{"compound": "first transition state in the aqueous cleavage of the Si-O bond of Si(OH)-O at a bridgehead of the cage Si(OSiH2O)3SiH (a cluster model of SiO2) by OH⁻", "system": "3 further explicit waters, etchant at 1 mol/L, associative path; at this point: Si-O forms and 2 H transfers", "method": "B3LYP-D4/C-PCM", "Si–O_LG distance (LG: leaving group) [Å]": 1.701, "imaginary-mode frequency νi (magnitude) [cm^-1]": 379, "length of the forming Si–O bond [Å]": 2.212, "angle between the incoming and leaving groups at the reaction center [deg]": 179}